Cs2TiSe3 (C2/m) by r2SCAN+rVV10 => b-axis electron effective mass 1.7 m₀
Ac2BiH3 (C2/m) by r²SCAN => effective mass of electrons at an angle of 11° to the crystallographic c axis 0.32 m₀, electron mass in a direction 11° away from the perpendicular to the b–c plane 0.63 m₀, b-axis electron effective mass 0.64 m₀
C6H18Cl4P2Si (P21/c) by r2SCAN+rVV10 => b-axis electron effective mass 1.1 m₀, effective mass m_n* for electrons 17° away from [101] 14 m₀
C4H14N2O10S2V (P-1) by r2SCAN+U+rVV10 => effective mass of electrons along the crystallographic a axis 2.6 m₀
LiTlSn2Br6 (R3) by r2SCAN+rVV10 => effective mass of electrons in the (001) plane 0.71 m₀, c-axis electron effective mass 0.79 m₀
C8H14O6 (P21) by r2SCAN+rVV10 => effective mass of electrons along the crystallographic a axis 16 m₀
GeAsP (P1) by r2SCAN+rVV10 => effective mass m_n* for electrons 14° away from [111] 0.36 m₀, effective mass m_n* for electrons 12° away from [11−1] 0.52 m₀, effective mass m_n* for electrons 20° away from [1−10] 1.4 m₀
Se2O5 (P21/c) by r2SCAN+rVV10 => effective mass of electrons at an angle of 2° to the crystallographic c axis 0.68 m₀, b-axis electron effective mass 1.1 m₀, electron mass in a direction 2° away from the perpendicular to the b–c plane 6.8 m₀
CaMgMo2O8 (I-4m2) by r²SCAN => effective mass of electrons in the (001) plane 1.6 m₀, c-axis electron effective mass 1.3 m₀
SrBi2TiO6 (R3) by r²SCAN => effective mass of electrons in the (001) plane 3.0 m₀, c-axis electron effective mass 1.6 m₀
SmYBr3 (C2/m) by r2SCAN+rVV10 => b-axis electron effective mass 0.96 m₀, c-axis electron effective mass 1.6 m₀, effective electron mass along a* 33 m₀
Tl2HgNpBr6 (R3) by r2SCAN+rVV10 => effective mass of electrons in the (001) plane 22 m₀
NaHgCrCl6 (P-31c) by r2SCAN+U+rVV10 => effective mass of electrons in the (001) plane 17 m₀, c-axis electron effective mass 10 m₀
Cs2CdI2Cl2 (I4/mmm) by r2SCAN+rVV10 => effective mass of electrons in the (001) plane 0.47 m₀, c-axis electron effective mass 0.46 m₀
Cr3O4 (chromium(II,III) oxide) (I41/amd) by r2SCAN+U => effective mass of electrons in the (001) plane 2.5 m₀, c-axis electron effective mass 0.73 m₀
CeNi(PO4)2 (P-3m1) by r2SCAN+U => effective mass of electrons in the (001) plane 46 m₀
Zn2PaPuO8 (Cmmm) by r²SCAN => c-axis electron effective mass 4.2 m₀, effective mass of electrons along the crystallographic a axis 4.3 m₀, b-axis electron effective mass 17 m₀
Er2S3 (Pnma) by r²SCAN => b-axis electron effective mass 0.35 m₀, c-axis electron effective mass 0.48 m₀, effective mass of electrons along the crystallographic a axis 0.56 m₀
EuAl2Si2O8 (P-3) by r²SCAN => effective mass of electrons in the (001) plane 0.46 m₀, c-axis electron effective mass 0.50 m₀
Tl2ZnBr4 (P21/m) by r2SCAN+rVV10 => b-axis electron effective mass 0.45 m₀, effective mass of electrons at an angle of 16° to the crystallographic c axis 0.47 m₀, electron mass in a direction 16° away from the perpendicular to the b–c plane 0.85 m₀
KCo(HCO2)3 (potassium cobalt formate) (C2/c) by r2SCAN+U => effective mass of electrons in the [101] direction 3.9 m₀
Y2MnSbO7 (Imma) by r2SCAN+U => effective mass of electrons along the crystallographic a axis 1.1 m₀, c-axis electron effective mass 1.2 m₀, b-axis electron effective mass 1.4 m₀
NiGaCrO4 (P4122) by r2SCAN+U => effective mass of electrons in the (001) plane 0.99 m₀, c-axis electron effective mass 1.3 m₀
BaHf(PO4)2 (P-3m1) by r²SCAN => effective mass of electrons in the (001) plane 0.66 m₀, c-axis electron effective mass 1.4 m₀